Simulation summary

Crystal, Symmetry, Case, Method, Remark, Result
Ni2Si, #62, "freestanding 1.05 nm thick membrane with (001) surface orientation, made, [100] transport at 300 K, 18 atomic layers, two Ni-terminated surfaces with an as-cut outer Ni–Si interlayer distance of 0.64 Å", RPBE on rescaled r²SCAN geometries, not checked against measurements, ballistic conductance per unit width 5.73 G₀/nm; area-specific ballistic conductance G_bal/A 0.414 ×10¹⁵ S/m²; bulk-normalized ballistic conductance per area 0.628; (σ/τ)/(σ/τ)_bulk at equal constant τ 0.474
Ru2Si, #62, "freestanding 0.7 nm thick membrane with (100) surface orientation, made, [010] transport at 300 K, 16 atomic layers, two Ru-terminated surfaces with an as-cut outer Ru–Si interlayer distance of 0.18 Å", PBEsol on rescaled r²SCAN geometries, not checked against measurements; functionals differ widely on its moments, width-normalized ballistic conductance at ΔE_F = -0.2 eV 7.42 G₀/nm; width-normalized ballistic conductance at ΔE_F = -0.1 eV 6.82 G₀/nm; width-normalized ballistic conductance at ΔE_F = +0.1 eV 7.54 G₀/nm; width-normalized ballistic conductance at ΔE_F = +0.2 eV 5.73 G₀/nm
OsAl, #221, "freestanding 4.03 nm thick membrane with (110) surface orientation, made, at 300 K, for charge transport in the [001] direction in a slab of 19 atomic planes", RPBE on rescaled r²SCAN geometries, not checked against measurements, ballistic conductance per unit width 60.0 G₀/nm; area-specific ballistic conductance G_bal/A 1.14 ×10¹⁵ S/m²; bulk-normalized ballistic conductance per area 0.925; (σ/τ)/(σ/τ)_bulk at equal constant τ 0.789
RuSi, #221, "freestanding 1.77 nm thick membrane with (111) surface orientation, made, thickness 21 atomic layers, two Si-terminated surfaces, T = 300 K, I ∥ [1-21]", PBEsol + non-self-consistent spin-orbit coupling on rescaled r²SCAN geometries, not checked against measurements, ballistic conductance per unit width 10.3 G₀/nm; area-specific ballistic conductance G_bal/A 0.452 ×10¹⁵ S/m²; bulk-normalized ballistic conductance per area 1.04; (σ/τ)/(σ/τ)_bulk at equal constant τ 0.774
Ru2Al3, #139, "freestanding 0.22 nm thick membrane with (110) surface orientation, made, 1 atom thick, at 300 K, current in the [1-1-1] direction", PBEsol on rescaled r²SCAN geometries, not checked against measurements, width-normalized ballistic conductance at ΔE_F = -0.2 eV 2.76 G₀/nm; width-normalized ballistic conductance at ΔE_F = -0.1 eV 2.59 G₀/nm; width-normalized ballistic conductance at ΔE_F = +0.1 eV 2.24 G₀/nm; width-normalized ballistic conductance at ΔE_F = +0.2 eV 2.07 G₀/nm
Cu2Al3, #164, "freestanding 2.99 nm thick membrane with (0001) surface orientation, made, [1-100] transport at 300 K, 30 atomic layers, two Al-terminated surfaces with an as-cut outer Al–Cu interlayer distance of 0.95 Å", RPBE on rescaled r²SCAN geometries, "not checked against measurements; run without spin, though it may be magnetic", width-normalized ballistic conductance at ΔE_F = -0.2 eV 21.5 G₀/nm; width-normalized ballistic conductance at ΔE_F = -0.1 eV 22.4 G₀/nm; width-normalized ballistic conductance at ΔE_F = +0.1 eV 22.6 G₀/nm; width-normalized ballistic conductance at ΔE_F = +0.2 eV 21.0 G₀/nm
NbP, I41md, "free-standing 0.66 nm thick (112) film, 6 atomic layers, unlike faces with the top one Nb-terminated, with 3.4 Cl atoms/nm² adsorbed in an ordered layer on the top face, 300 K, current along [11-1]", PBEsol on rescaled r²SCAN geometries, not checked against measurements; functionals differ widely on its moments, width-normalized ballistic conductance at ΔE_F = -0.2 eV 1.82 G₀/nm; width-normalized ballistic conductance at ΔE_F = -0.1 eV 1.93 G₀/nm; width-normalized ballistic conductance at ΔE_F = +0.1 eV 2.73 G₀/nm; width-normalized ballistic conductance at ΔE_F = +0.2 eV 1.91 G₀/nm
Ta2Si, #140, "freestanding 1.03 nm thick membrane with (100) surface orientation, made, thickness 10 atomic layers, two Si-terminated surfaces, T = 300 K, I ∥ [001]", r²SCAN, not checked against measurements, ballistic conductance per unit width 7.12 G₀/nm; area-specific ballistic conductance G_bal/A 0.536 ×10¹⁵ S/m²; bulk-normalized ballistic conductance per area 1.03; (σ/τ)/(σ/τ)_bulk at equal constant τ 1.16
Pd2Al3, #164, "freestanding 0.52 nm thick membrane with (0001) surface orientation, made, [1-100] transport at 300 K, 5 atomic layers, two Al-terminated surfaces with an as-cut outer Al–Pd interlayer distance of 1.02 Å", RPBE on rescaled r²SCAN geometries, not checked against measurements, width-normalized ballistic conductance at ΔE_F = -0.2 eV 5.76 G₀/nm; width-normalized ballistic conductance at ΔE_F = -0.1 eV 5.36 G₀/nm; width-normalized ballistic conductance at ΔE_F = +0.1 eV 4.13 G₀/nm; width-normalized ballistic conductance at ΔE_F = +0.2 eV 4.62 G₀/nm
Pt2Al3, #164, "freestanding 1.48 nm thick membrane with (01-12) surface orientation, made, at 300 K, for charge transport in the [01-1-1] direction in a slab of 21 atomic planes", RPBE on rescaled r²SCAN geometries, not checked against measurements, width-normalized ballistic conductance at ΔE_F = -0.2 eV 6.20 G₀/nm; width-normalized ballistic conductance at ΔE_F = -0.1 eV 6.35 G₀/nm; width-normalized ballistic conductance at ΔE_F = +0.1 eV 5.19 G₀/nm; width-normalized ballistic conductance at ΔE_F = +0.2 eV 4.26 G₀/nm
Ni, #225, "freestanding 1.4 nm thick membrane with (111) surface orientation, made, at 300 K, for charge transport in the [10-1] direction in a slab of 7 atomic planes", PBEsol, not checked against measurements, width-normalized ballistic conductance at ΔE_F = -0.2 eV 28.8 G₀/nm; width-normalized ballistic conductance at ΔE_F = -0.1 eV 29.0 G₀/nm; width-normalized ballistic conductance at ΔE_F = +0.1 eV 30.4 G₀/nm; width-normalized ballistic conductance at ΔE_F = +0.2 eV 28.2 G₀/nm
Cu3Al, #59, "freestanding 0.42 nm thick membrane with (100) surface orientation, made, [001] transport at 300 K, 2 atomic layers, axes labelled so that a is shorter than b", r²SCAN, not checked against measurements, ballistic conductance per unit width 6.35 G₀/nm; area-specific ballistic conductance G_bal/A 1.17 ×10¹⁵ S/m²; bulk-normalized ballistic conductance per area 1.24; (σ/τ)/(σ/τ)_bulk at equal constant τ 1.20
Al3Hf, #139, "freestanding 1.88 nm thick membrane with (101) surface orientation, made, D022, 21 layers thick, both faces Al-terminated, termination plane 0.90 Å over the next Al layer, T = 300 K, conduction along [010]", RPBE on rescaled r²SCAN geometries, not checked against measurements; partly reconstructed from the ideal cut, width-normalized ballistic conductance at ΔE_F = -0.2 eV 11.0 G₀/nm; width-normalized ballistic conductance at ΔE_F = -0.1 eV 10.5 G₀/nm; width-normalized ballistic conductance at ΔE_F = +0.1 eV 9.01 G₀/nm; width-normalized ballistic conductance at ΔE_F = +0.2 eV 8.58 G₀/nm
Ru, #194, "freestanding 0.68 nm thick membrane with (11-20) surface orientation, made, 5 atomic planes, ordered array of 5 O adatoms per nm² on the upper surface, at 300 K, current flow in the [0001] direction", r²SCAN, "not checked against measurements; magnetic here, unlike the bulk, perhaps spuriously; functionals differ widely on its moments", width-normalized ballistic conductance at ΔE_F = -0.2 eV 7.52 G₀/nm; width-normalized ballistic conductance at ΔE_F = -0.1 eV 7.22 G₀/nm; width-normalized ballistic conductance at ΔE_F = +0.1 eV 7.21 G₀/nm; width-normalized ballistic conductance at ΔE_F = +0.2 eV 6.46 G₀/nm
NiSi, #62, "freestanding 1.17 nm thick membrane with (010) surface orientation, made, 7 atomic planes, ordered array of 3.5 Cl adatoms per nm² on the upper surface, at 300 K, current flow in the [100] direction", r²SCAN, not checked against measurements, ballistic conductance per unit width 7.76 G₀/nm; area-specific ballistic conductance G_bal/A 0.515 ×10¹⁵ S/m²; bulk-normalized ballistic conductance per area 0.795; (σ/τ)/(σ/τ)_bulk at equal constant τ 0.533; ballistic conductance normalized to the clean-film value in the same crystallographic direction 0.862
TaAs, #109, "freestanding 0.59 nm thick membrane with (001) surface orientation, made, 4 atomic layers thick, inequivalent surfaces, Ta-terminated top covered by an ordered nitrogen overlayer at 8.4 atoms nm⁻², T = 300 K, current ∥ the less conductive in-plane ⟨100⟩ axis", RPBE on rescaled r²SCAN geometries, not checked against measurements, ballistic conductance per unit width 4.47 G₀/nm; area-specific ballistic conductance G_bal/A 0.585 ×10¹⁵ S/m²; bulk-normalized ballistic conductance per area 14.5; (σ/τ)/(σ/τ)_bulk at equal constant τ 7.74; ballistic conductance normalized to the clean-film value in the same crystallographic direction 0.969
Ta2N, P-3m1, "free-standing 1.96 nm thick (0001) film, 12 atomic layers, both faces Ta-terminated and cut 1.26 Å above the next N layer, 300 K, current along [1-100]", PBEsol on rescaled r²SCAN geometries, not checked against measurements, width-normalized ballistic conductance at ΔE_F = -0.2 eV 16.2 G₀/nm; width-normalized ballistic conductance at ΔE_F = -0.1 eV 16.5 G₀/nm; width-normalized ballistic conductance at ΔE_F = +0.1 eV 14.9 G₀/nm; width-normalized ballistic conductance at ΔE_F = +0.2 eV 15.0 G₀/nm
NbAs, #109, "freestanding 1.13 nm thick membrane with (112) surface orientation, made, 10 atomic planes, asymmetric terminations, Nb-terminated upper surface with an ordered array of 3.2 N adatoms per nm², 300 K, current parallel to [11-1]", RPBE on rescaled r²SCAN geometries, not checked against measurements; functionals differ widely on its moments, ballistic conductance per unit width 2.77 G₀/nm; area-specific ballistic conductance G_bal/A 0.188 ×10¹⁵ S/m²; bulk-normalized ballistic conductance per area 5.90; (σ/τ)/(σ/τ)_bulk at equal constant τ 3.32; ballistic conductance normalized to the clean-film value in the same crystallographic direction 0.834
HfN, #225, "freestanding 0.68 nm thick membrane with (100) surface orientation, made, at 300 K, for charge transport in the [011] direction in a slab of 3 atomic planes", r²SCAN, not checked against measurements, ballistic conductance per unit width 8.06 G₀/nm; area-specific ballistic conductance G_bal/A 0.924 ×10¹⁵ S/m²; bulk-normalized ballistic conductance per area 0.801; (σ/τ)/(σ/τ)_bulk at equal constant τ 0.671
Mo3Si, #223, "freestanding 1.12 nm thick membrane with (110) surface orientation, made, thickness 13 atomic layers, two Si-terminated surfaces, T = 300 K, I ∥ [1-10]", PBEsol on rescaled r²SCAN geometries, not checked against measurements, width-normalized ballistic conductance at ΔE_F = -0.2 eV 5.89 G₀/nm; width-normalized ballistic conductance at ΔE_F = -0.1 eV 6.06 G₀/nm; width-normalized ballistic conductance at ΔE_F = +0.1 eV 6.45 G₀/nm; width-normalized ballistic conductance at ΔE_F = +0.2 eV 7.10 G₀/nm
TaSi2, #180, "freestanding 0.78 nm thick membrane with (10-10) surface orientation, made, 11 atomic planes thick, silicon outermost on each side, initially 0.66 Å from the silicon plane beneath, conduction along [1-210] at 300 K", RPBE on rescaled r²SCAN geometries, not checked against measurements, ballistic conductance per unit width 2.84 G₀/nm; area-specific ballistic conductance G_bal/A 0.278 ×10¹⁵ S/m²; bulk-normalized ballistic conductance per area 0.754; (σ/τ)/(σ/τ)_bulk at equal constant τ 0.447
TaN, #225, "freestanding 1.14 nm thick membrane with (111) surface orientation, made, thickness 9 atomic layers, two Ta-terminated surfaces, T = 300 K, I ∥ [1-21]", PBEsol + non-self-consistent spin-orbit coupling on rescaled r²SCAN geometries, not checked against measurements, ballistic conductance per unit width 13.3 G₀/nm; area-specific ballistic conductance G_bal/A 0.904 ×10¹⁵ S/m²; bulk-normalized ballistic conductance per area 0.570; (σ/τ)/(σ/τ)_bulk at equal constant τ 0.332
Ag, #225, "freestanding 0.71 nm thick membrane with (111) surface orientation, made, 3 atomic planes, ordered array of 6.9 O adatoms per nm² on the upper surface, at 300 K, current flow in the [1-21] direction", PBEsol on rescaled r²SCAN geometries, not checked against measurements, ballistic conductance per unit width 5.67 G₀/nm; area-specific ballistic conductance G_bal/A 0.626 ×10¹⁵ S/m²; bulk-normalized ballistic conductance per area 0.707; (σ/τ)/(σ/τ)_bulk at equal constant τ 0.366; majority-spin fraction of the ballistic conductance 55 %; ballistic conductance normalized to the clean-film value in the same crystallographic direction 0.674
TaP, #109, "freestanding 0.57 nm thick membrane with (001) surface orientation, made, 4 atomic layers thick, inequivalent surfaces, Ta-terminated top covered by an ordered nitrogen overlayer at 9 atoms nm⁻², T = 300 K, current ∥ the less conductive in-plane ⟨100⟩ axis", PBEsol on rescaled r²SCAN geometries, not checked against measurements, width-normalized ballistic conductance at ΔE_F = -0.2 eV 5.02 G₀/nm; width-normalized ballistic conductance at ΔE_F = -0.1 eV 6.27 G₀/nm; width-normalized ballistic conductance at ΔE_F = +0.1 eV 4.35 G₀/nm; width-normalized ballistic conductance at ΔE_F = +0.2 eV 3.71 G₀/nm
ZrSi2, Cmcm, "free-standing 1.91 nm thick (110) film, 32 atomic layers, both faces Si-terminated and cut 0.37 Å above the next Si layer, 300 K, current along [1-10]", r²SCAN, not checked against measurements, width-normalized ballistic conductance at ΔE_F = -0.2 eV 3.38 G₀/nm; width-normalized ballistic conductance at ΔE_F = -0.1 eV 3.94 G₀/nm; width-normalized ballistic conductance at ΔE_F = +0.1 eV 3.23 G₀/nm; width-normalized ballistic conductance at ΔE_F = +0.2 eV 3.48 G₀/nm
Ir, #225, "freestanding 3.95 nm thick membrane with (110) surface orientation, made, at 300 K, for charge transport in the [001] direction in a slab of 29 atomic planes", PBEsol on rescaled r²SCAN geometries, not checked against measurements; a lower magnetic state may have been missed, width-normalized ballistic conductance at ΔE_F = -0.2 eV 62.7 G₀/nm; width-normalized ballistic conductance at ΔE_F = -0.1 eV 66.4 G₀/nm; width-normalized ballistic conductance at ΔE_F = +0.1 eV 70.3 G₀/nm; width-normalized ballistic conductance at ΔE_F = +0.2 eV 72.4 G₀/nm
PdSi, #62, "freestanding 0.52 nm thick membrane with (010) surface orientation, made, at 300 K, for charge transport in the [001] direction in a slab of 3 atomic planes", PBEsol on rescaled r²SCAN geometries, not checked against measurements, width-normalized ballistic conductance at ΔE_F = -0.2 eV 2.63 G₀/nm; width-normalized ballistic conductance at ΔE_F = -0.1 eV 2.97 G₀/nm; width-normalized ballistic conductance at ΔE_F = +0.1 eV 3.90 G₀/nm; width-normalized ballistic conductance at ΔE_F = +0.2 eV 3.78 G₀/nm
AuAl2, #225, "freestanding 3.12 nm thick membrane with (111) surface orientation, made, [10-1] transport at 300 K, 27 atomic layers, two Al-terminated surfaces with an as-cut outer Al–Au interlayer distance of 0.87 Å", PBEsol + non-self-consistent spin-orbit coupling on rescaled r²SCAN geometries, not checked against measurements, ballistic conductance per unit width 22.7 G₀/nm; area-specific ballistic conductance G_bal/A 0.564 ×10¹⁵ S/m²; bulk-normalized ballistic conductance per area 0.847; (σ/τ)/(σ/τ)_bulk at equal constant τ 0.616
Pt2Si, #139, "freestanding 2.96 nm thick membrane with (101) surface orientation, made, [1-1-1] transport at 300 K, 27 atomic layers, two Pt-terminated surfaces with an as-cut outer Pt–Si interlayer distance of 0.82 Å", PBEsol on rescaled r²SCAN geometries, not checked against measurements, width-normalized ballistic conductance at ΔE_F = -0.2 eV 17.8 G₀/nm; width-normalized ballistic conductance at ΔE_F = -0.1 eV 17.6 G₀/nm; width-normalized ballistic conductance at ΔE_F = +0.1 eV 18.4 G₀/nm; width-normalized ballistic conductance at ΔE_F = +0.2 eV 18.5 G₀/nm